lutetium oxyhydride [P4/nmm] by r2SCAN => E_f -2.46 eV per atom